{"formula": "Sn3Nb4", "sg": "I4/mmm", "xc": "r2SCAN", "shortest Nb–Sn distance [Å]": 2.92, "minimum Nb–Nb interatomic distance [Å]": 2.93}
{"formula": "Hf4InAlN2", "sg": "P-6m2", "xc": "r2SCAN", "Fermi-level density of states g(E_F) in the presence of SOC [per eV per atom]": 0.32}
{"formula": "Pd2La2Se", "sg": "R-3m", "xc": "r2SCAN+rVV10", "mean atomic volume [Å³ per atom]": 26}
{"formula": "CuZrY", "sg": "Cmcm", "xc": "r2SCAN", "resistivity × MFP, worst axis [×10⁻¹⁶ Ω m²]": 17.4}